| crystal | space group | method | mean density of states in a window of roughly ±0.4 eV centred on E<sub>F</sub> [states/eV per atom] |
|---|---|---|---|
| Pt<sub>3</sub>Ag | C2/m, No. 12 | r²SCAN+D3(BJ) | 1.021 |